Computed values

## monoclinic NiTeO₄ (No. 14), (111̄) surface plane
r²SCAN+U results
ionisation energy: 7.57 eV